Computed values

| compound | symmetry | system | method | computed band gap [eV] | lab value |
|---|---|---|---|---|---|
| B2CSe | I-42d | - | HSE | 1.57 | - |
| BaCu2BP | I4mm | - | HSE | 0.00 | - |
| Ga2BP3 | I-4m2 | keeping the Al2BP3 lattice | WC | 0.61 | - |
| PtAu | Pm-3m | - | LAK | 0.00 | Au0.5Pt0.5 (alloy): band gap = 0 eV (metallic, no gap) |